Computed values

formula; space group; functional; volume [Å^3/atom]
K3TaNb2O9; Cmm2; HSE; 13